formula & space group & system & method & remark & result \\
\hline
Mg3Si2O5(OH)4 & P63cm & - & HSE06 & - & theoretical band gap 6.28 eV \\
GaLaCaO4 & Pnma & - & r2SCAN & - & net magnetic moment 0.00 μB/atom \\
TaSr3LiO6 & R-3c & - & r2SCAN & without LO-TO splitting & highest zone-center phonon frequency 748 cm-1 \\
RbGaTe2 & I4/mcm & - & HSE06 & - & theoretical least direct gap 1.87 eV \\
SrBaNH & R-3m & - & r2SCAN+rVV10 & - & formation energy -0.75 eV/atom \\
Rb2Na2BaP2 & R-3m & - & r2SCAN+rVV10 with independent particles and HSE06's gap & - & electronic permittivity by independent particles 6.75; spread of the onset of absorption between polarisations 0.05 eV; absorption coefficient at 589 nm 27.76 per μm \\
Bi2Li & P4/mmm & - & r2SCAN+rVV10 & - & volume 26.8 Å³/atom \\
Zr2B2C & R-3m & wavelength: 633, thickness: 10 & PBE & - & least plasma energy over polarisations 3.81 eV; reflectance at 633 nm 51 %; plasmonic quality −ε1/ε2 at 633 nm 0.00; lightness L* 75; redness a* 1; yellowness b* 3 \\